Within HSE06, TlInTeSe (Ima2) is found to have a calculated bandgap energy of 1.01 eV.

Within r²SCANh, Li5SbS (P4/mmm) is found to have a calculated minimum direct band gap of 2.19 eV, a calculated E_g (with SOC) of 1.43 eV, a calculated density of 2.68 g/cm3 and an energy relative to the most stable decomposition products of 57 meV per atom.

CsCr3As3 (P21/m) was studied in r²SCAN+rVV10, where its atomic volume equals 24.5 Å³ per atom.

Within r²SCAN, Ta6Ni8Os8Si7 (Fm-3m) (no spin) is found to have an atomic volume of 13.6 Å³ per atom.

Within r²SCAN+rVV10, Na2Ir(OH)6 (P-1) is found to have an enthalpy of formation of -1.22 eV/atom.

Within r²SCAN, BaPt3Al4 (P4/mmm) is found to have a calculated density of 8.70 g/cm3, an energy relative to the most stable decomposition products of 40 meV per atom, a cohesive energy (E_coh) of 5.16 eV/atom and a density of states at the Fermi level of 0.41 per eV per atom.

Within r²SCAN+rVV10, FrAcSeBr2 (Pnma) is found to have an enthalpy of formation of -2.17 eV/atom.

Na5Mn6Pd12O36 (Cm) was studied in r²SCAN+U (remark: the magnetic order is undecided), where its largest local moment equals 3.32 μ_B, its saturation magnetization equals 0.11 T, its spin polarization ratio at the Fermi energy (absolute value) equals 100 % and its magnetic energy difference ΔE = E_other − E_FM (lowest-energy other order) equals -6 meV per magnetic atom.